Computed values

formula; symmetry; case; expt.; theory; remark; result
SrLi2Te2; I4/mmm; -; -; DFT-PBEsol; without LO-TO splitting; highest optical phonon frequency at Γ 356 1/cm
ScGeS; P4/nmm; -; -; MACE-MPA-0 (machine-learned potential); -; formation enthalpy -1.21 eV per atom
TiTaNbAl5; P4/mmm; -; -; WC; -; average DOS within approximately ±0.2 eV of the Fermi level 0.351 states/eV per atom
HfGe2N4; I-42d; -; -; DFT-PBEsol; doubtful: the cell and its end members may not have kept one structure; Hf3N4–Ge3N4 mixing energy (I-43d endmembers as reference) 95.18 meV atom⁻¹
FePtPdNi5; P4/mmm; -; -; DFT-r2SCAN; -; atomic volume 12.0 Å^3/atom
Cs2Cd2SSe2; C2/m; -2% (100) biaxial strain; -; DFT-HSE06; -; "calculated minimum direct band gap 2.334 eV; strain energy E_s 3.391 meV atom⁻¹; average in-plane stress (σ_xx + σ_yy)/2 (tensile > 0) -0.812 GPa"
GaAlAs2; C2/m; keeping the GaAlP2 lattice; -; optB88-vdW; -; calculated VBM–CBM gap 0.19 eV
Ti4MoWAl6; C2/m; -; -; DFT-HSE06; -; formation enthalpy -0.35 eV per atom
VNbCSn; P-6m2; -; -; DFT-HSE06; -; average DOS within approximately ±0.2 eV of the Fermi level 0.410 states/eV per atom
Mg2Zn4SbAs3; Cm; -; -; DFT-HSE06; doubtful: it includes the strain energy of another functional's geometry; formation enthalpy -0.36 eV per atom
Hf2MnPd; Fm-3m; -; -; DFT-HSE06; -; atomic volume 17.0 Å^3/atom
gamma-TiAl; -; [001]–[110] shear strain: +1.2%; -; DFT (LDA); -; "average DOS within approximately ±0.2 eV of the Fermi level 0.895 states/eV per atom; mean Fermi speed 3.712 10⁵ m/s; strain energy E_s 0.864 meV atom⁻¹; shear stress 1.508 GPa"
KRbCl2F2; Cmcm; -; -; r2SCAN+D4; -; average electron effective mass 1.71 m₀
YScIn2N4; R-3m; -; -; SCAN+rVV10; -; formation enthalpy -1.05 eV per atom
beta-cristobalite SiO2; I-42d; uniaxially strained by +1% along [100]; -; DFT-r2SCAN; -; lowest zone-centre optic mode frequency (negative when imaginary) 129.3 1/cm
Rh5Ni; P4/mmm; -; -; DFT-PBEsol; -; atomic volume 13.0 Å^3/atom
Ga2TeS; P63mc; +1.6% biaxial strain in the (0001) plane; -; MACE-MPA-0+D3(BJ) (machine-learned potential); -; "strain energy E_s 2.917 meV atom⁻¹; average in-plane stress (σ_xx + σ_yy)/2 (tensile > 0) 1.131 GPa"
Sr2ZnO2ClBr; I4mm; -; -; DFT-HSE06; -; "calculated minimum direct band gap 4.886 eV; hole conductivity effective mass (directional harmonic mean) 0.691 m₀"
HfRhSi2; Pmn2_1; -; -; TM; -; average DOS within approximately ±0.2 eV of the Fermi level 0.379 states/eV per atom
Ca2PdInN; P4/mmm; -; -; DFT-PBEsol; -; "average DOS within approximately ±0.2 eV of the Fermi level 0.676 states/eV per atom; Voigt–Reuss–Hill shear modulus 38.51 GPa; VRH-averaged elastic modulus E 98.42 GPa; elastic stiffness coefficient c11 131.2 GPa; elastic stiffness coefficient c12 13.09 GPa; elastic stiffness coefficient c13 59.95 GPa"
PbSb2S4; R-3m; -; PbSb2S4 (zinkenite, F5_6 orthorhombic, Pnma): band gap 1.38 eV (77 K, photoconductivity spectra); r2SCAN+rVV10; -; calculated minimum direct band gap 0.728 eV
In2HfN2; R-3m; -; -; r2SCAN+D3(BJ); -; calculated minimum direct band gap 0.187 eV
WMoS4; R3m; -; -; r2SCAN+rVV10; -; "cell length a 3.173 Å; length of lattice vector c 37.30 Å; crystal density 6.248 g/cm3; average nearest-neighbor distance ⟨d_NN⟩ 2.405 Å"
Zr2Ti3VO2; Imm2; uniaxially strained by -2.4% along [010]; -; r2SCAN+D3(BJ)+SOC; -; atomic volume 13.9 Å^3/atom
NbV5; Cmmm; -; -; DFT-PBEsol; -; electron-phonon resistivity at 300 K 33.7 μΩ cm
In3AlSb4; Amm2; -; -; DFT-HSE06; -; atomic volume 33.5 Å^3/atom
LaHBrI; P6_3mc; -; -; rVV10; -; lowest zone-centre optic mode frequency (negative when imaginary) 19.27 1/cm
Ta2VCo2Ni; C2/m; -; -; DFT-HSE06; -; calculated VBM–CBM gap 0.00 eV
Al3In2As5; Imm2; -; -; DFT-r2SCAN; -; atomic volume 24.9 Å^3/atom
HfPdZn2; F-43m; -; -; DFT-HSE06; -; atomic volume 16.1 Å^3/atom
PtSBr2; P21/m; +2% biaxial strain in the (100) plane; -; HISS; -; calculated VBM–CBM gap 2.46 eV
ScAlN2; P-4m2; +2% (110) biaxial strain; -; DD-RSH-CAM; -; calculated VBM–CBM gap 3.93 eV